Simulation summary

When an yttrium dopant on a titanium site in baddeleyite-type titanium dioxide (Y doping level: 25%) is calculated with PBEsol+U, the total spin moment ms of the cell is 1 μB and the largest local spin magnetic moment μ_spin is 0.495 μB. When an yttrium dopant on an americium site in a sheet of americium oxybromide (Y doping level: 25%) is calculated with DFT (r2SCAN), the total spin moment ms of the cell is 18 μB and the largest local spin magnetic moment μ_spin is 6.005 μB. We ran DFT-PBEsol on a neutral zirconium-site vacancy in orthorhombic ZrCuCsSe3 in Cmcm, no. 63 (supercell of 36 atoms) (remark: doubtful: the moment doesn't fit the electron count, so bands are partly filled on this k-mesh) and found that its total spin moment ms of the cell is 0.657 μB and its largest local spin magnetic moment μ_spin is 0.059 μB. We ran AM05 on Hg substituting for Li (site 3 of 4) in Li4CuCl5 in R3m (1 in 16) (remark: doubtful: the moment doesn't fit the electron count, so bands are partly filled on this k-mesh) and found that its total spin moment ms of the cell is 0.778 μB and its largest local spin magnetic moment μ_spin is 0.171 μB.